Computed values

Q: What does vdW-DF3-opt1 give for the (110) surface of CuInSn2 (space group P4/mmm) (11.3 Å film) (remark: doubtful: it includes the strain energy of another functional's geometry)?
A: The surface energy γ is 0.52 J/m^2.

Q: What does hybrid DFT (HSE06) give for the WCo₂Al (110) surface (space group P4/mmm, No. 123) (film thickness 7.6 Å) (remark: doubtful: it includes the strain energy of another functional's geometry)?
A: The surface energy γ is 3.24 J/m^2.

Q: What does vdW-DF2 give for the LaPtSbO₆ (11-20) surface (space group P312, No. 149) (film thickness 5.3 Å) (remark: doubtful: it includes the strain energy of another functional's geometry)?
A: The surface energy γ is 1.33 J/m^2.

Task: estimate the DFT (r2SCAN) result for the ZrIr₂Zn (110) surface (space group Fm-3m, No. 225) (film thickness 4.4 Å).
Answer: surface energy γ 1.92 J/m^2

Q: What does DFT (r2SCAN) give for a (010)-oriented surface of CaO₂ (calcium dioxide) (space group C2/c, No. 15) (film thickness 8.9 Å)?
A: The surface energy γ is 1.50 J/m^2.

Task: estimate the rMS-RPBEl result for the YTi₂Al₄ (100) surface (space group I4/mmm, No. 139) (film thickness 6.8 Å) (remark: doubtful: it includes the strain energy of another functional's geometry).
Answer: surface energy γ 1.69 J/m^2

Task: estimate the DFT (r2SCAN) result for the (010) surface of NbW3Mo (space group Fmm2) (4.5 Å film).
Answer: surface energy γ 3.09 J/m^2

Task: estimate the DFT (r2SCAN) result for the Ru₃Ga₂Al (010) surface (space group Cmmm, No. 65) (film thickness 6.3 Å).
Answer: surface energy γ 1.86 J/m^2

Task: estimate the DFT (PBEsol) result for the Pt₅Au (110) surface (space group P4/mmm, No. 123) (film thickness 5.9 Å).
Answer: surface energy γ 2.08 J/m^2

Q: What does DFT (PBEsol) give for the Pb₄CdS₅ (100) surface (space group Immm, No. 71) (film thickness 8.2 Å)?
A: The surface energy γ is 0.39 J/m^2.

Task: estimate the rMS-RPBEl result for the CsNaPH (11-20) surface (space group P3m1, No. 156) (film thickness 10.2 Å) (remark: doubtful: it includes the strain energy of another functional's geometry).
Answer: surface energy γ 0.25 J/m^2

Task: estimate the HSE03 result for the (010) surface of LaAuS2 (space group C2/m) (9.2 Å film) (remark: doubtful: it includes the strain energy of another functional's geometry).
Answer: surface energy γ 0.47 J/m^2

Task: estimate the DFT (r2SCAN) result for the Zr₂NbAg (110) surface (space group P4/mmm, No. 123) (film thickness 4.8 Å).
Answer: surface energy γ 1.65 J/m^2

Q: What does PET-MAD-S 1.6 (machine-learned potential) give for the ordered Mg₀.₅Hg₀.₅Te (11-20) surface (space group P3m1, No. 156) (film thickness 4.6 Å)?
A: The surface energy γ is 0.24 J/m^2.

Task: estimate the hybrid DFT (HSE06) result for the (100) surface of Y2IrSi2 (space group P4/mbm) (9.7 Å film) (remark: doubtful: it includes the strain energy of another functional's geometry).
Answer: surface energy γ 1.66 J/m^2

Task: estimate the hybrid DFT (HSE06) result for the PtAu₄Ag₄ (001) surface (space group I4/mmm, No. 139) (film thickness 8.2 Å) (remark: doubtful: it includes the strain energy of another functional's geometry).
Answer: surface energy γ 0.99 J/m^2